Q: What does r2SCAN with the coupling to phonons give for Y2Mo2C3 (C2/m)?
A: The Sommerfeld coefficient γ in r2SCAN is 4.03 mJ/(mol K²).

Task: estimate the r2SCAN result for AlGeAs (R3m).
Answer: formation energy -0.36 eV per atom